DFT results

| compound | space group | case | functional | remark | formation energy [eV atom⁻¹] | expt. |
|---|---|---|---|---|---|---|
| KAlC2O6 | R-3 | - | PBEsol | - | -2.0 | - |
| Cu₄GaTe₅ | R3m | - | PBEsol | - | -0.1 | - |
| ordered Hf₀.₄Zr₀.₆Se₂ | C2/m | two-dimensional structure, number of layers: 1 | LDA | doubtful: it includes the strain energy of another functional's geometry | -1.3 | - |
| ordered Cd₀.₂Hg₀.₄Zn₀.₄Te | I4̄m2 | - | PET-OMAD-S (machine-learned potential) | - | -0.3 | - |
| Mn₂CoPd₃Ni₉ | Cm | - | PBEsol | - | 0.1 | - |
| AlB2-type HfB2 | P6/mmm | - | r2SCAN | - | -1.1 | formation enthalpy = -334.7 kJ/mol, or -1.156 eV/atom (hexagonal, 298 K) |
| NbPdSi | Pnma | - | PET-OMat-S (machine-learned potential) | - | -0.7 | - |
| NaCa₃Ta₄N₈ | R3̄m | - | r2SCAN | - | -1.4 | - |
| Sn₃Ge₃Se₄Te₂ | Cm | - | PBEsol | - | -0.3 | - |
| MgLaSn | I4/mmm | - | OFR2 | doubtful: it includes the strain energy of another functional's geometry | -0.7 | - |
| Ge₂Sb₂SeTe₄ | Cm | - | rMS-RPBEl | doubtful: it includes the strain energy of another functional's geometry | -0.1 | - |
| In4Pb3GeTe4 | Pm | - | r²SCAN+D3(BJ) | - | -0.2 | - |
| CsRbTe3 | Cmc21 | - | MS2 | - | -0.8 | - |
| SnGeSi₇C₃ | Cm | - | r2SCAN | - | 0.4 | - |
| VSe | Pnma | - | PBEsol | - | -0.7 | - |
| Au4SnGeSb2 | Imma | - | PBEsol | - | 0.0 | - |
| TlO₃Cl | R3m | - | LDA | - | -0.6 | TlO3Cl (phase not stated): formation enthalpy = -134 kJ/mol (298 K) |
| Y₂Cu₃AlGa | Cm | - | PBEsol | - | -0.4 | - |
| Ag₁₂AlGa₅ | P6̄2m | - | r²SCAN+rVV10 | - | 0.0 | - |
| Sr8N4O | F-43m | - | vdW-DF-cx | - | -1.2 | - |
| Zr₃SnN | Cmcm | - | r²SCAN+rVV10 | - | -1.2 | - |
| LiRhSe2 | P-3m1 | - | LDA | doubtful: it includes the strain energy of another functional's geometry | -0.7 | - |
| Ti₄CuNi₇Al₄ | P4̄3m | - | PBEsol | - | -0.6 | - |
| Ti₆SnPb | F4₁32 | - | r2SCAN | - | -0.2 | - |